amorphous indium magnesium zinc oxide (In:Mg:Zn = 3:1:2 in atomic ratio) with interstitial hydrogen, average over sites / HSE (remark: a learned potential made the glass; probably too shallow; leaves out levels buried in the valence band, so may be too shallow) / occupied Kohn–Sham level of H with respect to the conduction-band bottom at charge -1: -1.72 eV